crystal; space group; method; resistivity times mean free path along worst axis [×10⁻¹⁶ Ω m²]
vanadium monoarsenide (VAs); P-6m2, no. 187; r2SCAN; 48.2
GeTi2Zn5; Pbam, no. 55; r2SCAN; 20.4